Computed values

a regular Si-O bond near the interface of SiO2 on Si0.5Ge0.5(001) strained to Si, 0.8 Å into the amorphous SiO2 from interface 1, total charge 0, reaction: among the atoms of Si-O + H2O, a step that breaks O-H and forms Si-O, Si-O and O-H by DFT (r2SCAN) (remark: one path at one site in one model; a more direct path may be much lower; not checked against measurements) => energy of the transition state relative to the neutral site alone and H2O in the gas 1.89 eV
intact Si–Si bond near the interface between SiO2 and relaxed Si0.25Ge0.75(001), 0.7 Å into the Si0.25Ge0.75 from interface 2, total charge 0, reaction: Si-Si + H2O → Si-OH + H-Si by hybrid DFT (HSE06) (remark: one path at one site in one model; the bonds that change differ from those named; not checked against measurements) => energy of the transition state relative to the neutral site alone and H2O in the gas 2.12 eV, energy of the final state relative to the neutral site alone and H2O in the gas 0.58 eV